First-principles data

We ran DFT-r2SCAN on Sc₂Rh₅InGe₂ [P4/mbm] and found that its imaginary part of the interband dielectric function at 3 eV is 14 and its imaginary part of the interband dielectric function at 5 eV is 6.9.